Calculated properties

[r2SCAN+rVV10] Cu3BiSe4 [P-43m], constrained to the Cu3BiS4 lattice: density of states N(E) averaged over approximately EF ± 0.2 eV = 0.363 states/eV per atom
[GW (G₀W₀@PBEsol)] Mg2GeO4 [Imma]: calculated lowest direct bandgap = 5.715 eV [expt.: Mg2GeO4 (spinel, Fd-3m): optical gap 5.1 eV (film, spectroscopic ellipsometry)]